## Pd2Pt (space group I4/mmm)
r2SCAN results
nearest-neighbour spacing d(Pd–Pd): 2.76 Å
nearest-neighbour spacing d(Pt–Pt): 2.76 Å

## Fe$_{2}$Sn$_{13}$ (space group P$\bar{1}$, triclinic)
r2SCAN results
Fe 3d orbital occupancy per atom: 7.0
centre of gravity of the occupied Fe 3d states with respect to the Fermi energy: -2.13 eV
Sn 5s orbital occupancy per atom: 1.5
centre of gravity of the occupied Sn 5s states with respect to the Fermi energy: -7.11 eV
Sn 5p orbital occupancy per atom: 2.5
centre of gravity of the occupied Sn 5p states with respect to the Fermi energy: -3.05 eV

## Ca$_{4}$Ga$_{2}$Sn$_{5}$ (space group P2/m, monoclinic)
r2SCAN results
ΔH$_{f}$: -0.49 eV atom⁻¹

## cesium trifluorostannate (space group Pnma, orthorhombic)
r2SCAN results
calculated bandgap: 4.12 eV